| Crystal | Symmetry | Functional | Volume [Å³/atom] |
|---|---|---|---|
| MoBa2O4 | I4/mmm | HSE | 15.6 |